DFT results

Crystal; Space group; Theory; Result
YSc2Zr2N5; C2/m; DFT-r2SCAN; formation energy -2.05 eV/atom
monoclinic As1 Ba3(001) surface; #12; r²SCAN+rVV10; work function 3.00 eV
monoclinic O6 Sr1 W2; #12; r²SCAN+U; "ρ 7.07 g/cm³; decomposition energy (negative if stable) 80 meV/atom"
Ta2WCN2; P3m1; DFT-r2SCAN; formation energy -0.89 eV/atom